* bare Ru(0001) surface, reaction Hf(NMe2)4 → C8H23HfN4* + H* (by C-H scission; Hf(NMe2)4 = tetrakis(dimethylamido)hafnium) at a full inhibitor layer of bis(dimethylamino)dimethylsilane (bound by SiMe2(NMe2)2 → SiC6H17N2* + ½ H2; 1.9 per nm²), less one molecule per cell,, 1.57 nm² supercell: optB88-vdW//r²SCAN+rVV10 (remark: not checked against measurements) reaction energy (from the separated reactants to the adsorbed products) -1.47 eV
* a-HfO2 with OH coverage of 6.7 nm⁻², Zr atom (in C8H25N4Zr; bonded to 4 N, and to 2 O of the surface) of reacted Zr(NMe2)4 (turned into C8H25N4Zr (with H from the slab, on Hf and O)), 0.84 nm⁻² coverage: r²SCAN on r²SCAN+rVV10 geometries (remark: one small patch, and a learned potential made the glass; other products may be lower) Bader charge of Zr (ground state) 2.52 e, Bader charge of Zr (with the core hole, counting its charge) 2.44 e, adsorbate's gain of Bader electrons with the core hole (which overstates the charge transfer) 0.26
* bixbyite In2O3 (Ia-3, #206), iron at the indium position (Fe_In), In site, CN = 6 (O), d_avg = 2.18 Å, M = 3 μB (q = +2), 4 μB (q = +1), metastable at q = +1: HSE06 mass-weighted displacement ΔQ between the charge states (+2/+1) 2.38 amu^½ Å, largest displacement of an atom between the charge states (+2/+1) 0.26 Å
* e + SnH2Br → H + SnHBr+ + 2e (dissociative ionization, gas phase): B2GP-PLYP-D3(BJ)//ωB97X-D3(BJ) (remark: not checked against measurements) thermochemical threshold energy at 0 K 10.39 eV
* gas-phase electron-impact dissociative ionization ZrF(NH2) + e⁻ → NH2⁺ + ZrF + 2e⁻: B2GP-PLYP-D3(BJ)//ωB97X-D3(BJ) (remark: not checked against measurements; a ground state's spin is unsure; spin-contaminated) thermochemical threshold energy at 0 K 15.38 eV
* gas-phase reaction SbMe3 + HF → SbMe2F + CH4: ωB97M(2)//PBE0-D3(BJ) (remark: not checked against measurements) reaction enthalpy at 298 K -82.7 kJ/mol
* anatase TiO2, iron at the titanium position (Fe_Ti), charge -1, spin 5/2, about D2d symmetry, nucleus: Ti with 6 O at 1.87 to 1.99 Å, 3.75 Å from the atom with the most spin, mean of 4 alike: r²SCAN on HSE06 geometries (remark: hardly checked against measurements for such a metal; in a test radical the isotropic part was over 25% off the all-electron value) isotropic ⁴⁷Ti hyperfine coupling a -0.83 MHz, axial ⁴⁷Ti hyperfine coupling b (A∥ = a + 2b) -0.21 MHz
* H-covered GaP(001)-2×2, reaction AsH3(g) + H* → AsH2* + H2(g) (exchange with a surface group; the molecule's H atom bonds to the surface group's H atom, and the rest of the molecule stays on the surface) at a surface P atom, one H on each dimer, 1.18 nm² cell: transition-state theory on HSE06-D3(BJ)//r²SCAN+rVV10 (remark: not checked against measurements) log10 of the rate of crossing the barrier in s⁻¹ (from the gas at 1 Torr, per free site, 400 °C) -5.3, log10 of the rate of crossing the barrier in s⁻¹ (from the gas at 1 Torr, per free site, 550 °C) -3.9, log10 of the rate of crossing the barrier in s⁻¹ (from the gas at 1 Torr, per free site, 700 °C) -2.8, log10 of the rate constant of crossing the barrier in s⁻¹ (from the adsorbed state, 400 °C) 1.5, log10 of the rate constant of crossing the barrier in s⁻¹ (from the adsorbed state, 550 °C) 3.4, log10 of the rate constant of crossing the barrier in s⁻¹ (from the adsorbed state, 700 °C) 4.7
* KNi2In9 (P6/mmm, #191), cell and coordinates from the r²SCAN meta-GGA: r²SCAN with spin–orbit coupling ballistic conductance per area (across the (0001) plane) 0.377 ×10¹⁵ S/m², ballistic conductance per area (across the (10-10) plane) 0.281 ×10¹⁵ S/m², ballistic conductance per area (across the (11-20) plane) 0.279 ×10¹⁵ S/m², ballistic conductance per area (across the (10-11) plane) 0.366 ×10¹⁵ S/m²
* HF adsorbed on α-cristobalite SiO2(101) with 2.4 × 10¹⁴ OSiMe3 and 2.4 × 10¹⁴ OH per cm², associative (non-dissociative) adsorption at 0.61 nm⁻²: r²SCAN+rVV10 (remark: not checked against measurements; one of several forms of this termination) adsorption energy (negative if bound) -0.68 eV
* formation of N(CH3)2* and NH2* from (CH3)2NNH2* on the Mo/N-terminated (001) facet of β-phase Mo2N: r²SCAN+rVV10//rev-vdW-DF2 (remark: the same calculation in rev-vdW-DF2 missed its lab check) activation barrier from the adsorbed reactant 0.26 eV, energy of the transition state relative to the gas-phase reactant -1.76 eV
* Mo(110)-(2×1)-O (θ = 1/2, 3-fold hollow sites), C atom (bonded to H and 2 C; one of 2 alike) of intact adsorbed (benzene)(1,3-cyclohexadiene)ruthenium, 0.89 nm⁻² coverage: r²SCAN ΔSCF on r²SCAN+rVV10 geometries (remark: its lab check passed, but had no case like this; partly dissociated, with a bond stretched by over 18%; at best metastable, as a reacted form is lower) core-level C 1s binding energy (from the Fermi level, calibrated to one measured line) 283.81 eV
* adsorbed SiHCl3 on the clean (001) surface of C54-TiSi2, associative (non-dissociative) adsorption at 0.64 nm⁻²: optB88-vdW (remark: not checked against measurements; the thin slab distorts; the surface is metastable, as it has a lower form; at best metastable, as a reacted form is lower in r2SCAN+rVV10) adsorption energy (negative if bound) -0.85 eV
* gaseous RuF(CO)2⁺, singlet, cation of: dicarbonylfluororuthenium: ωB97X-D3(BJ) (remark: a ground state's spin is unsure) zero-point energy 0.528 eV, lowest harmonic wavenumber 108 cm-1, highest harmonic wavenumber 2289 cm-1
* beta-Ga2O3 (C2/m, #12), interstitial nitrogen (N_i) diffusion, path: the lowest for long-range travel along one line, charge +3: r²SCAN (remark: a rival form or path lies close; not checked against measurements) lowest principal value of the saddle's elastic dipole less the ground state's orientation average (positive if it expands the crystal) -3.5 eV, middle principal value of the saddle's elastic dipole less the ground state's orientation average (positive if it expands the crystal) -2.5 eV, highest principal value of the saddle's elastic dipole less the ground state's orientation average (positive if it expands the crystal) 6.4 eV
* amorphous Si3N4 with 4.3 NH2 and 4.3 NH per nm², bis(ethylcyclopentadienyl)ruthenium adsorbed on a full inhibitor layer of dichlorodimethylsilane (bound by SiMe2Cl2 + H* → SiC2H6Cl* + HCl; 2.6 per nm²), less one molecule per cell,, 1.16 nm² cell, gas at 10 Pa: transition-state theory on optB88-vdW//r²SCAN+rVV10 (remark: not checked against measurements; one patch of a glass that a learned potential made; the slab has a lower form; with estimated vibrations) log10 of the equilibrium fractional coverage by the intact molecule, ignoring reactions (250 °C) -4.2